First-principles data

| Crystal | Case | Theory | Remark | Result |
|---|---|---|---|---|
| a shorted capacitor of tetragonal (P4mm) BaTiO3 (001) between Cr(001) electrodes | 16 cation planes thick, ending in TiO2 below and BaO above, bcc Cr strained to fit the film, abrupt single-domain model, polarized away from the top interface | PBEsol on r2SCAN+rVV10 geometries | not checked against measurements; carriers spilled into the film in r2SCAN+rVV10, so barriers and fields reflect a pinned band edge, not the interface | E<sub>z</sub> in the film (+z along the out-of-plane polarization) 1.5 MV/cm |
| TaN/o-Hf<sub>0.5</sub>Zr<sub>0.5</sub>O<sub>2</sub>/TaN stack in short circuit ((001)-oriented Pca2_1 film, Ta-terminated (111) electrodes) | t = 8 cation layers, ordered alloy, B1 TaN strain-matched to the film, abrupt monodomain model, P = 0 for cubic fluorite, 1/2 excess N per outermost cation at the top interface, P pointing from bottom to top | PBEsol on r2SCAN+rVV10 geometries | not checked against measurements; an electrode reconstructed; the film became distorted at an interface | E<sub>z</sub> in the film (+z along the out-of-plane polarization) -0.8 MV/cm |
| TiN/o-Hf<sub>0.5</sub>Zr<sub>0.5</sub>O<sub>2</sub>/TiN stack in short circuit ((001)-oriented Pca2_1 film, Ti-terminated (111) electrodes) | 8 cation planes thick, ordered alloy, rock-salt TiN strained to fit the film, abrupt single-domain model, polarization counted from cubic fluorite, with Hf in place of all the outermost cations at its top interface, polarized toward the top interface | RPBE on r2SCAN+rVV10 geometries | not checked against measurements | E<sub>z</sub> in the film (+z along the out-of-plane polarization) 0.5 MV/cm |
| a shorted capacitor of monoclinic (P21/c) HfO2 (001) between O-ended IrO2(100) electrodes | 8 cation planes thick, clamped to the polar phase's lattice, twofold axis a along the polar phase's long axis, rutile IrO2 strained to fit the film, abrupt single-domain model | PBEsol on r2SCAN+rVV10 geometries | not checked against measurements; the electrode is strained by up to 5.1%; an electrode reconstructed | abs(E<sub>z</sub>) in the film 1.5 MV/cm |
| short-circuited Ru(0001)/wurtzite AlN(0001)/Ru(0001) capacitor | 8 cation planes thick, hcp Ru strained to fit the film, abrupt single-domain model, with 1/3 N removed for each outermost cation at its top interface, polarized toward the top interface | LDA on r2SCAN+rVV10 geometries | not checked against measurements; a band edge may be pinned at the Fermi level | E<sub>z</sub> in the film (+z along the out-of-plane polarization) -12.9 MV/cm |
| orthorhombic (Pca2_1) Hf<sub>0.5</sub>Zr<sub>0.5</sub>O<sub>2</sub>(001) ferroelectric capacitor with Mo(110) electrodes at zero bias | 8 cation planes thick, ordered alloy, bcc Mo strained to fit the film, abrupt single-domain model, polarization counted from cubic fluorite, with 1/2 O removed and 1/2 N added for each outermost cation at its top interface, polarized toward the top interface | TASK on r2SCAN+rVV10 geometries | not checked against measurements | E<sub>z</sub> in the film (+z along the out-of-plane polarization) -0.9 MV/cm |
| orthorhombic (Pca2_1) ZrO<sub>2</sub>(001) ferroelectric capacitor with Ti(0001) electrodes at zero bias | thickness 8 cation layers, hcp-Ti strained to the film's in-plane lattice, single domain, abrupt interfaces, cubic fluorite as the polarization reference | TASK on r2SCAN+rVV10 geometries | not checked against measurements; the film became distorted at an interface | E<sub>z</sub> in the film (+z along the out-of-plane polarization) -2.2 MV/cm |
| a shorted capacitor of polar (Pca21) Hf0.5Zr0.5O2 (111) between Ir(111) electrodes | 6 cation planes thick, ordered alloy, fcc Ir strained to fit the film, abrupt single-domain model, polarization counted from cubic fluorite, with 1/2 O added for each outermost cation at its top interface, polarized toward the top interface | RPBE on r2SCAN+rVV10 geometries | not checked against measurements | E<sub>z</sub> in the film (+z along the out-of-plane polarization) 2.7 MV/cm |
| short-circuited Hf(0001)/wurtzite Al<sub>0.75</sub>Y<sub>0.25</sub>N(0001)/Hf(0001) capacitor | t = 8 cation layers, cation-ordered alloy (minority species in zigzag chains), Hf (hcp) strained to lattice-match the film, monodomain state | PBEsol on r2SCAN+rVV10 geometries | not checked against measurements; the electrode is strained by up to 5.0%; an interface reacted; a band edge may be pinned at the Fermi level | E<sub>z</sub> in the film (+z along the out-of-plane polarization) 3.0 MV/cm |
| short-circuited TiB<sub>2</sub>(0001)/Ga<sub>0.67</sub>Sc<sub>0.33</sub>N(0001)/TiB<sub>2</sub>(0001) capacitor with a wurtzite film and Ti-terminated electrodes | 8 cation layers, ordered alloy with the minority cation in zigzag chains, AlB<sub>2</sub>-structure TiB<sub>2</sub> electrodes strained to the film's in-plane lattice, single domain | RPBE on r2SCAN+rVV10 geometries | not checked against measurements; the electrode is strained by up to 5.3%; an interface reacted; rough, as the potential in the film isn't linear | E<sub>z</sub> in the film (+z along the out-of-plane polarization) 1.9 MV/cm |
| a shorted capacitor of wurtzite AlN (0001) between Pt(111) electrodes | 8 cation planes thick, fcc Pt strained to fit the film, single domain, with 1/3 F added for each outermost cation at its top interface, polarized toward the top interface | TASK on r2SCAN+rVV10 geometries | not checked against measurements; an electrode reconstructed | E<sub>z</sub> in the film (+z along the out-of-plane polarization) -3.6 MV/cm |
| a shorted capacitor of tetragonal (P4mm) PbTiO3 (001) between Al(001) electrodes | 16 cation planes thick, ending in TiO2 below and PbO above, fcc Al strained to fit the film, abrupt single-domain model, polarized away from the top interface | TASK on r2SCAN+rVV10 geometries | not checked against measurements; an electrode reconstructed; sensitive to the k-mesh; carriers spilled into the film in r2SCAN+rVV10, so barriers and fields reflect a pinned band edge, not the interface | E<sub>z</sub> in the film (+z along the out-of-plane polarization) -2.9 MV/cm |
| zero-bias junction of w-Al<sub>0.67</sub>Sc<sub>0.33</sub>N(0001) with Ti-terminated TiN(111) on both sides | 8 cation planes thick, ordered alloy with zigzag chains of the rarer cation, rock-salt TiN strained to fit the film, abrupt single-domain model, with Sc in place of all the outermost cations at its top interface, polarized away from the top interface | RPBE on r2SCAN+rVV10 geometries | not checked against measurements; the electrode is strained by up to 5.6%; carriers spilled into the film in r2SCAN+rVV10, so barriers and fields reflect a pinned band edge, not the interface | E<sub>z</sub> in the film (+z along the out-of-plane polarization) 13.1 MV/cm |
| a shorted capacitor of polar (Pca21) Hf0.5Zr0.5O2 (001) between O-ended RuO2(100) electrodes | 8 cation planes thick, ordered alloy, rutile RuO2 strained to fit the film, abrupt single-domain model, polarization counted from cubic fluorite, with 1/2 N added for each outermost cation at its top interface, polarized away from the top interface | LDA on r2SCAN+rVV10 geometries | not checked against measurements; sensitive to spin | E<sub>z</sub> in the film (+z along the out-of-plane polarization) -6.9 MV/cm |
| a shorted capacitor of polar (Pca21) Hf0.5Zr0.5O2 (001) between W(110) electrodes | 8 cation planes thick, ordered alloy, bcc W strained to fit the film, abrupt single-domain model, polarization counted from cubic fluorite, with Mo in place of all the outermost cations and 1 O added for each outermost cation at its top interface, polarized away from the top interface | RPBE on r2SCAN+rVV10 geometries | not checked against measurements; sensitive to spin | E<sub>z</sub> in the film (+z along the out-of-plane polarization) -0.9 MV/cm |
| a shorted capacitor of polar (Pca21) HfO2 (111) between Ru(0001) electrodes | 6 cation planes thick, hcp Ru strained to fit the film, abrupt single-domain model, polarization counted from cubic fluorite, with 1/2 O removed for each outermost cation at its top interface, polarized away from the top interface | TASK on r2SCAN+rVV10 geometries | not checked against measurements | E<sub>z</sub> in the film (+z along the out-of-plane polarization) 2.9 MV/cm |
| a shorted capacitor of tetragonal (P4mm) PbZr0.5Ti0.5O3 (001) between Cu(001) electrodes | 16 cation planes thick, ending in (Zr,Ti)O2 below and PbO above, ordered alloy, fcc Cu strained to fit the film, single domain, polarized away from the top interface | RPBE on r2SCAN+rVV10 geometries | not checked against measurements; an interface reacted; a band edge may be pinned at the Fermi level | E<sub>z</sub> in the film (+z along the out-of-plane polarization) -2.0 MV/cm |
| shorted MFM stack of RuAl(110)/o-Hf<sub>0.5</sub>Zr<sub>0.5</sub>O<sub>2</sub>(001) (Pca21)/RuAl(110) | 8 cation planes thick, ordered alloy, CsCl-type RuAl strained to fit the film, abrupt single-domain model, polarization counted from cubic fluorite, with 1/2 O removed and 1/2 N added for each outermost cation at its top interface, polarized away from the top interface | r2SCAN+rVV10 | not checked against measurements | E<sub>z</sub> in the film (+z along the out-of-plane polarization) 0.0 MV/cm |
| a shorted capacitor of polar (Pca21) Hf0.5Zr0.5O2 (111) between Ru(0001) electrodes | 6 cation planes thick, ordered alloy, hcp Ru strained to fit the film, abrupt single-domain model, polarization counted from cubic fluorite, with Nb in place of the metal of the electrode's first plane at its top interface, polarized away from the top interface | LDA on r2SCAN+rVV10 geometries | not checked against measurements | E<sub>z</sub> in the film (+z along the out-of-plane polarization) 6.3 MV/cm |
| short-circuited Pt(111)/wurtzite Al<sub>0.67</sub>Sc<sub>0.33</sub>N(0001)/Pt(111) capacitor | 8 cation planes, ordered alloy with zigzag minority-cation chains, fcc Pt in-plane strained to the film, abrupt interfaces and one domain, metal atoms of the top electrode's first plane replaced by Ru, polarization pointing out of the film at the top interface | r2SCAN+rVV10 | not checked against measurements | E<sub>z</sub> in the film (+z along the out-of-plane polarization) 0.2 MV/cm |
| a shorted capacitor of wurtzite ZnO (0001) between Zr(0001) electrodes | 8 cation planes thick, hcp Zr strained to fit the film, single domain | RPBE on r2SCAN+rVV10 geometries | not checked against measurements; an interface reacted; sensitive to the k-mesh; a band edge is near the Fermi level in r2SCAN+rVV10, so carriers may spill into the film | E<sub>z</sub> in the film (+z along the out-of-plane polarization) -0.4 MV/cm |
| orthorhombic (Pca2_1) HfO<sub>2</sub>(001) ferroelectric capacitor with W(110) electrodes at zero bias | 8 cation planes thick, bcc W strained to fit the film, abrupt single-domain model, polarization counted from cubic fluorite, with 1/2 O added for each outermost cation at its top interface, polarized toward the top interface | r2SCAN+rVV10 | not checked against measurements | E<sub>z</sub> in the film (+z along the out-of-plane polarization) 1.7 MV/cm |
| short-circuited Ag(001)/wurtzite AlN(0001)/Ag(001) capacitor | 8 cation layers, fcc silver pseudomorphic to the film, single ferroelectric domain, abrupt junctions | TASK on r2SCAN+rVV10 geometries | not checked against measurements; the electrode is strained by up to 7.0%; an electrode reconstructed | E<sub>z</sub> in the film (+z along the out-of-plane polarization) -9.8 MV/cm |
| monoclinic-phase (P21/c) HfO<sub>2</sub> (001) capacitor with shorted Ta-terminated TaN(111) top and bottom electrodes | 8 cation planes thick, clamped to the polar phase's lattice, twofold axis a along the polar phase's long axis, rock-salt TaN strained to fit the film, abrupt single-domain model | LDA on r2SCAN+rVV10 geometries | not checked against measurements | abs(E<sub>z</sub>) in the film 0.0 MV/cm |
| orthorhombic (Pca2_1) HfO<sub>2</sub>(001) ferroelectric capacitor with Pt(111) electrodes at zero bias | single-domain film of 8 cation layers, sharp interfaces, fcc Pt electrodes strained to the film lattice, P relative to cubic fluorite | LDA on r2SCAN+rVV10 geometries | not checked against measurements; the electrode is strained by up to 6.2%; an electrode reconstructed | E<sub>z</sub> in the film (+z along the out-of-plane polarization) 3.0 MV/cm |
| a shorted capacitor of tetragonal (P4mm) PbTiO3 (001) on SrO-ended SrRuO3(001) and under SrO-ended SrVO3(001) | 17 cation planes thick, ending in TiO2, cubic perovskite SrRuO3 and cubic perovskite SrVO3 strained to fit the film, abrupt single-domain model, polarized away from the top interface | PBEsol on r2SCAN+rVV10 geometries | not checked against measurements; carriers spilled into the film in r2SCAN+rVV10, so barriers and fields reflect a pinned band edge, not the interface | E<sub>z</sub> in the film (+z along the out-of-plane polarization) -3.3 MV/cm |